Calculated properties

Crystal & Symmetry & System & Functional & Remark & Result \\
\hline
gaseous Hf(SH)3⁺ & - & singlet, cation of: tris(sulfanyl)hafnium & ωB97X-D3(BJ) & - & Hf–S distance (center to ligand) 2.352 Å; bond angle ∠(S–Hf–S) 113 deg \\
O-precovered Ru(0001) (0.25 ML, hcp sites, 2×2) & - & C atom (in C8H13Pt; bonded to 3 H and C) of the adsorbed product of the step Pt(MeCp)Me3 → Pt(MeCp)Me2* + Me*, coverage 0.99 per nm² & r²SCAN ΔSCF on r²SCAN+rVV10 geometries & its lab check passed, but had no case like this; the product may have lower forms; the hole is probably overscreened in this small cell; a charge-transfer final state, so the main line may lie higher & carbon 1s electron binding energy below the Fermi level after calibration against a single experimental peak 285.69 eV \\
an isolated pair of neutral F and S atoms & - & lowest electronic state found, relative to the separate atoms & scalar-relativistic MP2 & not checked against measurements & V(r = 0.8 Å) 71.40 eV; V(r = 0.9 Å) 37.46 eV; V(r = 1 Å) 18.52 eV; V(r = 1.1 Å) 7.902 eV; V(r = 1.2 Å) 1.989 eV; V(r = 1.3 Å) -1.225 eV \\
SiHF3(a) → SiHF2(a) + F(a) on the Mo(111) facet & - & - & rev-vdW-DF2 & this method missed its lab check; it probably has a faster way to split; the saddle is mainly another motion than the bond's breaking & activation energy (Ea) relative to the adsorbed reactant state 0.17 eV; energy of the activated complex relative to the reactant in the gas phase -0.15 eV \\
dissociation of adsorbed SiCl2F2 into adsorbed SiClF2 and adsorbed Cl on the Ru/Si-terminated (110) surface of CsCl-type RuSi & - & - & RPBE//rev-vdW-DF2 & - & energy of the activated complex relative to the reactant in the gas phase 1.39 eV \\
OTi2Zr & Cmmm & r2SCAN structure, axes c < a < b & r²SCAN+SOC + Boltzmann transport with a constant relaxation time & the same calculation in r2SCAN missed its lab check on Hall coefficients for a constant mean free path; the mean Hall coefficient's sign depends on the scattering that is assumed & initial slope dρ_H/dB of the ordinary Hall resistivity for B ∥ a at 295 K (negative if electron-like) -1.15 ×10⁻¹⁰ m³/C; ordinary RH (B ∥ b, B → 0, 295 K) 4.66 ×10⁻¹⁰ m³/C; RH (ordinary, B → 0, B ∥ c, T = 295 K, negative if electron-like) -1.88 ×10⁻¹⁰ m³/C; direction-averaged initial slope dρ_H/dB of the ordinary Hall resistivity at 295 K (negative if electron-like) 0.545 ×10⁻¹⁰ m³/C \\
Co solute at the CSL-matched Cu(111)‖Ti(0001) interface & - & one solute atom per 0.66 nm², matched at 4:3 surface cells, rotated by 30°, Ti strained by -0.6% and -0.6% & RPBE & the same calculation in r2SCAN missed its lab check; an idealized interface, with no sites tried inside the Ti; the conductor would break within itself first & Rice-Wang ΔW_sep per solute, solute retained on the cleaved Ti surface (< 0 embrittling) -0.07 eV \\
the Σ3 (111)[1-10] symmetric tilt grain boundary in rock-salt ZrN & - & - & r2SCAN meta-GGA & - & shortest N–N interatomic distance 2.81 Å; nearest-neighbor N-Zr distance (shortest) 2.27 Å; shortest Zr–Zr interatomic distance 3.21 Å \\
the reaction Al(CH3)2F* → Al(CH3)2* + F* on Al/Ir-terminated IrAl(110) & - & - & RPBE//rev-vdW-DF2 & - & activation energy (Ea) relative to the adsorbed reactant state 1.23 eV; energy of the activated complex relative to the reactant in the gas phase 0.14 eV \\
barium-doped HfO2 in the polar Pca2_1 phase, Ba on 3.12% of cation sites with compensating V_O on 1.56% of O sites & - & (001) film at +1% biaxial strain, one quasi-random Hf31BaO63 cell, uniform polarization reversal with the polar and spacer layers swapping roles & r²SCAN+rVV10 & not checked against measurements & energy barrier for polarization reversal 40.3 meV per formula unit; E_reversed − E_initial (dopants fixed in place) 25.0 meV per formula unit; half the switched polarization along c 45.8 μC cm⁻² \\
bare α-Al2O3 (0001) substrate & - & surface Al atom (bonded to 3 O, and to N of the adsorbate; 0.2 Å above the adsorbate-free surface's top heavy atom) beside intact adsorbed N2, coverage 0.73 per nm² & PBEsol ΔSCF on r²SCAN+rVV10 geometries & its calibration, in a metal, may not carry over & Al 2p3/2 core ionization energy (relative to the vacuum level of the surface with no adsorbate, calibrated using one experimental peak) 78.86 eV \\
nitrided SiO2 film on the polar 4H-SiC surfaces & - & interstitial H (charge +1; 4.5 Å into the 4H-SiC from the interface at the Si face (0001) of 4H-SiC; nearest its centre are H at 0.0 Å, C at 1.1 Å and Si at 1.8 Å) in a stack & PBEsol on HSE06 geometries & atoms' shifts narrowly missed their lab check; one small model of the interface & defect-induced Si 2p BE shift in the initial-state approximation (one atom, 2.5 Å from the defect center) 0.48 eV; defect-induced C 1s BE shift in the initial-state approximation (one atom, 2.7 Å from the defect center) 0.56 eV; defect-induced initial-state C 1s binding-energy shift for one atom 2.8 Å from the defect center (lower-valued of 2 site types at that distance) 0.41 eV; initial-state ΔBE(C 1s) due to the defect (single atom, higher ΔBE of 2 site types 2.8 Å from defect center) 0.50 eV; defect-induced Si 2p BE shift in the initial-state approximation (one atom, 2.9 Å from the defect center) 0.77 eV; defect-induced Si 2p BE shift in the initial-state approximation (one atom, 3.0 Å from the defect center) 0.42 eV \\
gaseous [VF4]2 & - & - & ωB97M(2)//PBE0-D3(BJ) & a ground state's spin is unsure & spin-state splitting EBS-singlet − E_triplet 0.1 kJ mol⁻¹ \\
reaction NH3* + I* → NH2* + HI* on Ni-terminated δ-Ni2Si(100) (axes b < a < c) & - & - & r²SCAN+rVV10//rev-vdW-DF2 & the same calculation in rev-vdW-DF2 missed its lab check & activation energy relative to the separately adsorbed reactants 2.05 eV \\
gas-phase ion-pair formation e⁻ + Zr(OMe)4(CO) → Zr(OMe)4⁻ + CO⁺ + e⁻ & - & - & B2GP-PLYP-D3(BJ)//ωB97X-D3(BJ) & not checked against measurements & minimum energy thermochemically required for the reaction at 0 K 14.75 eV \\
the gas-phase dissociative ionization e⁻ + NbF2Cl2 → NbFCl2 + F⁺ + 2 e⁻ & - & - & B2GP-PLYP-D3(BJ)//ωB97X-D3(BJ) & not checked against measurements & minimum energy thermochemically required for the reaction at 0 K 22.94 eV \\
HfO4Si & I4_1/amd & vacant hafnium site, charge +2, spin 1, about C2 symmetry, nucleus: Hf with 8 O at 2.11 to 2.29 Å, 4.23 Å from the atom with the most spin, mean of 2 alike & HSE06 hybrid DFT & the state is in doubt; the isotropic part lacks core polarization & isotropic component of the ¹⁷⁷Hf hyperfine tensor -0.61 MHz; ¹⁷⁷Hf anisotropic hyperfine parameter b (A∥ = a + 2b) 0.06 MHz \\
HfSi2 & Cmcm & hafnium self-interstitial & r2SCAN meta-GGA & not checked against measurements; its lowest form is Hf on Si's site plus Si interstitial; a lower path may exist & activation volume of migration along the c axis -2.5 Å3; effective attempt frequency from the Vineyard formula, c direction 49 THz; modulus of the saddle-point imaginary phonon frequency for c-axis migration 1.5 THz \\
Pt(111) (clean surface) & - & inhibitor layer of acetic acid (bound by AcOH → C2H3O2* + ½ H2), 1.67 nm² cell & r²SCAN+rVV10 & this method missed its lab check on layers' densities and losses & mean reaction energy of the molecules added between 0 and 0.6 per nm² -0.52 eV; mean reaction energy of the molecules added between 0.6 and 1.2 per nm² -0.56 eV; mean reaction energy of the molecules added between 1.2 and 2.4 per nm² -0.57 eV; mean reaction energy of the molecules added between 2.4 and 3 per nm² -0.53 eV; mean reaction energy of the molecules added between 3 and 4.2 per nm² -0.49 eV; mean reaction energy of the molecules added between 4.2 and 4.8 per nm² -0.54 eV \\
the gas-phase silylation Sn(CH3)4 + SiH4 → Sn(SiH3)(CH3)3 + CH4 & - & - & ωB97M-V//ωB97X-D3(BJ) & not checked against measurements & enthalpy of reaction at 298 K -37.8 kJ mol⁻¹; Gibbs free energy change for the reaction at 100 °C and 1 bar -41.6 kJ mol⁻¹; Gibbs free energy change for the reaction at 200 °C and 1 bar -42.2 kJ mol⁻¹; Gibbs free energy change for the reaction at 300 °C and 1 bar -42.7 kJ mol⁻¹; Gibbs free energy change for the reaction at 400 °C and 1 bar -43.2 kJ mol⁻¹ \\
Ni + Cs system (two neutral atoms in free space) & - & lowest electronic state found, classical scattering by the repulsive part of the potential, Ni striking Cs at rest, by laboratory energy & scalar-relativistic r²SCAN & not checked against measurements & nuclear stopping cross-section Sn(E) at E = 144 eV 260 eV Å²; nuclear stopping cross-section Sn(E) at E = 432 eV 508 eV Å²; nuclear stopping cross-section Sn(E) at E = 1442 eV 959 eV Å²; nuclear stopping cross-section Sn(E) at E = 4325 eV 1520 eV Å² \\
amorphous HfO2 with 6.7 OH per nm² & - & surface O atom (bonded to H and Hf, and to Hf of the adsorbate; donating an H bond to O; level with the adsorbate-free surface's top heavy atom) beside intact adsorbed Hf(NMe2)4, coverage 0.84 per nm² & r²SCAN ΔSCF on r²SCAN+rVV10 geometries & its lab check passed, but had no case like this; one small patch, and a learned potential made the glass; at best metastable, as a reacted form is lower; a bond of the surface opens & O 1s core ionization energy (relative to the vacuum level of the surface with no adsorbate, calibrated using one experimental peak) 535.44 eV; binding energy offset of the oxygen 1s photoemission peak from the substrate's own peak 1.09 eV; initial-state part of BE(O 1s) − BE(substrate O 1s) 0.34 eV; screening component of the substrate-referenced oxygen 1s binding-energy shift 0.75 eV \\
a 5-atom W cluster on W(110) & - & lowest form found, unreacted with the surface & RPBE & the same calculation in r2SCAN+rVV10 missed its lab check & energy gain per atom on clustering of isolated adatoms (positive if clustering is favourable) 0.36 eV; energy to remove one atom from the cluster as an isolated adatom 0.38 eV; energy per atom relative to the bulk metal 0.87 eV; binding energy per atom relative to free atoms (positive = bound) 6.79 eV; E_3 + E_2 − EN (adsorbed clusters, N the total number of atoms) 1.00 eV \\
near-interface Si dangling bond with three O neighbours in SiO2/Si(001) (model 3) & - & 3.6 Å into the amorphous SiO2 from interface 2 & HISS & one site in one model; shallow levels aren't counted & stable charge state q for EF = EV (Si) 1 e; thermodynamically stable charge state for EF at the Si CBM 0.00 e \\
gas-phase dissociation Ir(MeCp)(C2H4)2 → Ir(MeCp)(C2H4) + C2H4 & - & - & ωB97M-V//ωB97X-D3(BJ) & not checked against measurements & ΔE_diss(0 K) 2.07 eV \\
*CH3N(CH3)CH2CHN(CH3)CH3 → *CH3N(CH3)CH2CN(CH3)CH3 + *H on the Al/Ni-terminated NiAl(110) facet & - & - & harmonic transition-state theory on rev-vdW-DF2 & this method missed its lab check on barriers & log10 k_fwd (s⁻¹) at 200 °C 4.8; log10 k_fwd (s⁻¹) at 300 °C 6.3; log10 k_fwd (s⁻¹) at 400 °C 7.4; log10 kb (s⁻¹ per site, unit coverages) at 300 °C 7.1 \\
gaseous GaCl2I & - & name: dichloroiodogallium & binary-encounter-Bethe (BEB) theory on Hartree-Fock orbitals with an ωB97M-V threshold & not checked against measurements & electron-impact TICS at 100 eV 12.6 Å²; electron-impact TICS at 200 eV 9.75 Å²; electron-impact TICS at 500 eV 5.72 Å²; electron-impact TICS at 1000 eV 3.50 Å² \\
pristine Cu2O(111) & - & ordered monolayer of the phosphonic acid C6H7O3P (R-PO(OH)2 → RPO3H* + H*, R = phenyl, H* on a surface anion), 4.84 molecules per nm², 3 per cell & BEEF-vdW on rev-vdW-DF2 geometries & this kind of calculation missed its lab check; such changes were mostly too negative; a non-stoichiometric surface may be more stable; not every molecule is bonded to the surface; protons moved, so the layer isn't quite the equation's product; includes a rearrangement of the surface & vacuum level shift ΔE_vac on coating, excluding band bending -1.36 eV \\
appearance of F⁺ from gaseous CoF2(OH) under electron impact (co-products: CoF(OH) + 2 e⁻) & - & - & r²SCAN-D4//ωB97X-D3(BJ) & not checked against measurements & minimum energy thermochemically required for the reaction at 0 K 21.25 eV \\
beta-N4Si3 & P6_3/m & titanium substitutional on silicon & DD-RSH-CAM & this method missed its lab check on levels & ZPL (h⁺ capture at q = -1) 3.99 eV; E_rel (h⁺ capture at q = -1) 0.84 eV; mean phonon energy ħω for hole capture at q = -1 110 meV; Huang–Rhys factor S (lower bound, hole capture, q = -1) 7.6; classical barrier for nonradiative hole capture in charge state -1 2.94 eV; peak emission energy Eem for hole capture at charge -1 (if radiative) 3.15 eV \\
wurtzite AlN with Zn on 8.33% of the cation sites and Zr on 8.33% of the cation sites & - & (0001) film at +3% biaxial strain, one quasi-random Al40Zn4Zr4N48 cell & r²SCAN+rVV10 & not checked against measurements & longitudinal wave velocity along the c axis at constant electric displacement 9.01 km s⁻¹ \\
Al3Os2 & I4/mmm & random distribution of Os on the Al sublattice, 6.0 per 100 lattice sites, or 10% of the Al sites, begun with parallel moments & DFT (PBEsol) & - & density of states at the Fermi level 0.44 states/(eV atom) \\